Simulation summary

Q: What does HSE06 hybrid DFT give for Rb2NaFeBr6 (space group Immm) (spins parallel)?
A: The largest on-site spin moment is 4.015 μB.

Task: estimate the PET-OMat-S (machine-learned potential) result for LaPtGa3 (space group I4mm).
Answer: second-order elastic constant C$_{44}$ 38.24 GPa, ν$_{VRH}$ 0.331, v$_{L}$ (polycrystal) 3.811 km/s, polycrystalline shear wave velocity 1.918 km/s and θ$_{D}$ from the mean sound velocity 234.0 K

Q: What does PET-OMat-S (machine-learned potential) give for Zr8MnNi (space group C2/m) (+0.75% uniaxial strain along [010])?
A: The average volume per atom is 20.4 Å³ per atom.

Q: What does SevenNet-0 (machine-learned potential) give for AuAgCl$_{6}$ (space group No. 149)?
A: The ΔH$_{f}$ is -0.19 eV per atom.

Task: estimate the MACE-MPA-0 (machine-learned potential) result for Ni5CuIn4 (space group P4/mmm) (remark: without LO-TO splitting).
Answer: highest optical phonon frequency at Γ 191 cm-1

Q: What does r2SCAN meta-GGA give for K$_{2}$SrZn$_{2}$Se$_{3}$S (space group No. 1) (P1 configuration, 44% heteroatomic pairs)?
A: The electron band mass is 0.27 m0.

Task: estimate the PBEsol+U result for LaGd$_{2}$SnO (space group No. 123) (remark: not the ground state).
Answer: net magnetization 3.05 μB per atom

Q: What does PBEsol+DMFT give for Os$_{2}$Co$_{3}$Ge (space group No. 164)?
A: The maximum long-time d-shell magnetic moment in the paramagnetic phase is 0.389 μB, the largest equal-time local magnetic moment of any d shell is 1.464 μB and the quasi-particle mass in units of the bare band mass is 1.435.

Q: What does HSE06 hybrid DFT give for Ti2Cu3Al (space group Cmmm)?
A: The average DOS within approximately ±0.2 eV of the Fermi level is 0.401 states/eV per atom, the spin polarization near the Fermi level is 15.27 % and the largest on-site spin moment is 0.834 μB.

Q: What does r2SCAN meta-GGA give for CsAgAu$_{2}$Se$_{2}$ (space group No. 12) ((001) plane strained biaxially by +1.6%)?
A: The electron band mass is 0.37 m0.

Task: estimate the HSE06 hybrid DFT result for Al$_{2}$In$_{6}$P$_{2}$Sb$_{5}$As (space group No. 8).
Answer: calculated band gap 0.65 eV

Task: estimate the rVV10 result for C$_{2}$H$_{9}$N$_{4}$O$_{4}$P (space group No. 9) (remark: doubtful).
Answer: electron band mass 2.99 m0